Computed values

At the LDA+U level, BiLiO₁₂V₄ (P1̄) (at p = 5 GPa) shows a computed minimum direct energy gap of 1.492 eV.
At the DFT-PBE level, Al₂C₂Mo₃Ti (P3m1) (+2% uniaxial deformation along [0001]) shows a computed bandgap energy of 0.00 eV.